When a Zn atom (neighbours O at 1.99, 1.99 and 2.02 Å; H at 1.73 Å; nearest metal Ga at 3.08 Å; 1.73 Å from the defect) at interstitial H (charge -1; as H on metal; nearest metals Zn at 1.7 Å, Ga at 1.8 Å, Ga at 3.0 Å, Zn at 3.3 Å and Ga at 3.3 Å) in amorphous InGaZnO4 generated with a cooling rate of 3 K/ps is calculated with r²SCAN (remark: not checked against measurements; a learned potential made the glass; usually not the lowest form at this charge; includes a lasting rearrangement of the glass; without the cell's charged background, about 0.2 eV higher per unit of positive charge; with the core hole its sign may differ), the ΔEB(Zn 1s, initial state) with respect to the pristine-film Zn average is 0.04 eV and the initial-state ΔBE(Zn 1s) vs. the same atom without the defect is 0.30 eV.